LuPtSi [P-62m]; r²SCAN; D_calc: 12.75 g/cm^3; signed distance to the hull of all other phases (positive above): 87 meV atom⁻¹; atomisation energy per atom: 6.08 eV atom⁻¹; DOS at EF: 0.36 per eV per atom